DFT results

ordered NiSe<sub>0.5</sub>Te<sub>0.5</sub> (P-3m1, No. 164), cell parameters taken from Cr<sub>2</sub>SeTe by DFT-PBE (remark: doubtful) => density of states within about 0.2 eV of the Fermi level 1.030 states/eV per atom, spin polarisation near the Fermi level 2.15 %
ZnNiTe<sub>2</sub> (P-3m1, No. 164), cell parameters taken from MnNiTe<sub>2</sub> by DFT-PBEsol => density of states within about 0.2 eV of the Fermi level 0.574 states/eV per atom, mean Fermi velocity 6.168 10⁵ m/s
LaNbC<sub>2</sub> (P4/mmm, No. 123) by DFT (LDA) => density of states within about 0.2 eV of the Fermi level 0.228 states/eV per atom, mean Fermi velocity 4.444 10⁵ m/s
ScTaPd6 (P4/mmm) by DFT-r2SCAN (remark: doubtful) => density of states within about 0.2 eV of the Fermi level 0.206 states/eV per atom
MgTaO<sub>3</sub> (Pm-3m, No. 221) by SCAN => density of states within about 0.2 eV of the Fermi level 0.286 states/eV per atom
ZrNbO<sub>4</sub> (P-4m2, No. 115), -0.75% equibiaxial strain in (001) by DFT-r2SCAN (remark: doubtful: the average over energy may be far from the value at the Fermi level itself, and can even change the other way) => density of states within about 0.2 eV of the Fermi level 0.649 states/eV per atom
NbWCo<sub>4</sub> (F-43m, No. 216) by DFT-r2SCAN => density of states within about 0.2 eV of the Fermi level 1.028 states/eV per atom, spin polarisation near the Fermi level -15.72 %, largest spin moment on one atom 1.553 μB
Na<sub>2</sub>Ga (I4/mcm, No. 140) by DFT (LDA) => density of states within about 0.2 eV of the Fermi level 0.380 states/eV per atom
B2 RuSi, +1.5% equibiaxial strain in (110) by PW91 => density of states within about 0.2 eV of the Fermi level 0.134 states/eV per atom, energy relative to the unstrained cell 6.092 meV/atom, mean in-plane stress, positive in tension 5.280 GPa
NbVP<sub>2</sub> (Imm2, No. 44), -1.5% equibiaxial strain in (001) by DFT-PBE (remark: doubtful) => density of states within about 0.2 eV of the Fermi level 0.256 states/eV per atom
GeSb<sub>2</sub>Se<sub>2</sub>Te<sub>2</sub> (R-3m, No. 166) by DFT (LDA) (remark: doubtful) => density of states within about 0.2 eV of the Fermi level 0.082 states/eV per atom
Ni<sub>2</sub>InSb (Pmn2<sub>1</sub>, No. 31), shear strain of +1.8% between the [001] and [010] directions by DFT-PBE (remark: doubtful: the k-mesh, or the interpolation on it, may be too coarse) => density of states within about 0.2 eV of the Fermi level 0.385 states/eV per atom
CrFeB<sub>8</sub> (P2/m, No. 10), -2.4% equibiaxial strain in (001) by DFT-PBEsol (remark: doubtful: the average over energy may be far from the value at the Fermi level itself, and can even change the other way) => density of states within about 0.2 eV of the Fermi level 0.246 states/eV per atom
NbWSe2Te2 (P3m1) by DFT-r2SCAN => density of states within about 0.2 eV of the Fermi level 0.515 states/eV per atom
AlCu (P-6m2, No. 187), +2.4% equibiaxial strain in (0001) by PBEsol+D3(BJ)-ATM => density of states within about 0.2 eV of the Fermi level 0.255 states/eV per atom, energy relative to the unstrained cell 9.941 meV/atom, mean in-plane stress, positive in tension 4.888 GPa
TiAl<sub>2</sub> (Cmmm, No. 65), uniaxially strained by +2.4% along [100] by WC => density of states within about 0.2 eV of the Fermi level 0.475 states/eV per atom
alpha-Ti (P6<sub>3</sub>/mmc, No. 194) by SCAN => density of states within about 0.2 eV of the Fermi level 0.921 states/eV per atom, mean Fermi velocity 3.133 10⁵ m/s, energy relative to the P6/mmm structure 14.49 meV/atom
Pb2TiMoO6 (Fm-3m) by DFT-PBEsol => density of states within about 0.2 eV of the Fermi level 0.395 states/eV per atom
Sn<sub>3</sub>S<sub>2</sub> (P2<sub>1</sub>/m, No. 11) by RPBE (remark: doubtful) => density of states within about 0.2 eV of the Fermi level 0.164 states/eV per atom
Ta2VMn (P2/m) by vdW-DF-cx => density of states within about 0.2 eV of the Fermi level 0.948 states/eV per atom, mean Fermi velocity 3.876 10⁵ m/s, shear modulus (Hill average) 81.01 GPa, Young's modulus (Hill average) 216.3 GPa, Poisson's ratio (Hill average) 0.335, longitudinal speed of sound in a polycrystal 5.007 km/s
NaAg (Fd-3m), on the lattice of NaIn by DFT-PBEsol => density of states within about 0.2 eV of the Fermi level 0.338 states/eV per atom, mean Fermi velocity 8.381 10⁵ m/s
LaMnRuSi<sub>2</sub> (I-4m2, No. 119), uniaxially strained by +3% along [100] by DFT-r2SCAN => density of states within about 0.2 eV of the Fermi level 0.318 states/eV per atom, spin polarisation near the Fermi level 23.55 %, largest spin moment on one atom 3.119 μB
Ti<sub>3</sub>Al<sub>5</sub> (Pmmm, No. 47) by DFT-r2SCAN => density of states within about 0.2 eV of the Fermi level 0.522 states/eV per atom
NbCr<sub>2</sub>AlP<sub>4</sub> (Pm, No. 6), at p = 6 GPa by DFT-PBE => density of states within about 0.2 eV of the Fermi level 0.294 states/eV per atom, spin polarisation near the Fermi level 56.79 %, largest spin moment on one atom 2.841 μB
Nb<sub>3</sub>ZrCN<sub>3</sub> (Pm, No. 6), +1.2% equibiaxial strain in (001) by DFT-PBE => density of states within about 0.2 eV of the Fermi level 0.404 states/eV per atom
CePrH<sub>4</sub> (R-3m, No. 166) by DFT-PBE => density of states within about 0.2 eV of the Fermi level 2.609 states/eV per atom, spin polarisation near the Fermi level 43.58 %, largest spin moment on one atom 2.124 μB
Ta (Im-3m, No. 229) by DFT-PBE => density of states within about 0.2 eV of the Fermi level 1.342 states/eV per atom, mean Fermi velocity 5.907 10⁵ m/s, shear modulus (Hill average) 68.97 GPa, Young's modulus (Hill average) 185.1 GPa, elastic constant C11 267.9 GPa, elastic constant C12 158.4 GPa; vs expt.: shear modulus 70.5 GPa (polycrystal, 293 K, technically pure, vacuum-arc melted), Young's modulus 189 GPa (bcc), C11 260.2 GPa (bcc, 298 K), C12 161 GPa (bcc)
W<sub>3</sub>Se<sub>4</sub>Te<sub>2</sub> (P3m1, No. 156), cell parameters taken from Pt<sub>3</sub>Se<sub>4</sub>Te<sub>2</sub> by rVV10 (remark: doubtful) => density of states within about 0.2 eV of the Fermi level 0.807 states/eV per atom
ScTa (P4/mmm, No. 123) by AM05 => density of states within about 0.2 eV of the Fermi level 1.189 states/eV per atom
ZrN (Fm-3m, No. 225), cell parameters taken from TiN by DFT (LDA) => density of states within about 0.2 eV of the Fermi level 0.244 states/eV per atom, mean Fermi velocity 12.79 10⁵ m/s
HfNb<sub>2</sub>N<sub>3</sub> (P-3m1, No. 164) by DFT-PBE => density of states within about 0.2 eV of the Fermi level 0.438 states/eV per atom
bcc Fe by DFT-PBEsol => density of states within about 0.2 eV of the Fermi level 0.973 states/eV per atom, mean Fermi velocity 3.941 10⁵ m/s, spin polarisation near the Fermi level 46.61 %, largest spin moment on one atom 2.243 μB; vs expt.: ordered moment 2.18 μB (for Fe, net of 3d and 4s parts, neutron diffraction)